Simulation summary

Crystal	Symmetry	System	Theory	Remark	Theoretical energy gap [eV]
Co4Ag2AlSn	P4/mmm	1 + 1 superlattice	DFT (r2SCAN)	doubtful: it relaxed to a cell whose proportions differ from the given one's by over 8%	0.0